First-principles data

La2SnS5 (Pbam); a fit to the RPA's screening (on r2SCAN's bands); inverse range of the screening 1.31 Å⁻¹
alpha-quartz SiO2 (P3221); a fit to the RPA's screening (on r2SCAN's bands); inverse range of the screening 1.41 Å⁻¹
wurtzite AlN (P63mc); a fit to the RPA's screening (on r2SCAN's bands); inverse range of the screening 1.38 Å⁻¹
cubic CsSnBr3 (Pm-3m); a fit to the RPA's screening (on r2SCAN's bands); inverse range of the screening 1.03 Å⁻¹
YCsSiS<sub>4</sub> (P2<sub>1</sub>2<sub>1</sub>2<sub>1</sub>, orthorhombic); a fit to the RPA's screening (on r2SCAN's bands); inverse range of the screening 1.24 Å⁻¹
CdRbAs (P6<sub>3</sub>/mmc, hexagonal); a fit to the RPA's screening (on r2SCAN's bands); inverse range of the screening 1.09 Å⁻¹
Be<sub>2</sub>Tl<sub>3</sub>Br<sub>11</sub> (P321, trigonal); a fit to the RPA's screening (on r2SCAN's bands); inverse range of the screening 1.17 Å⁻¹
LuMg2TaN4 (P2/c); a fit to the RPA's screening (on r2SCAN's bands); inverse range of the screening 1.42 Å⁻¹
SnLi<sub>2</sub>S<sub>3</sub> (C2/c, monoclinic); a fit to the RPA's screening (on r2SCAN's bands); inverse range of the screening 1.25 Å⁻¹
MgSrSi (Pnma, orthorhombic); a fit to the RPA's screening (on r2SCAN's bands); inverse range of the screening 1.15 Å⁻¹
BiKCs<sub>2</sub>Br<sub>6</sub> (I4/m, tetragonal); a fit to the RPA's screening (on r2SCAN's bands); inverse range of the screening 1.14 Å⁻¹
BiAgCs<sub>2</sub>Br<sub>6</sub> double perovskite; a fit to the RPA's screening (on r2SCAN's bands); inverse range of the screening 1.12 Å⁻¹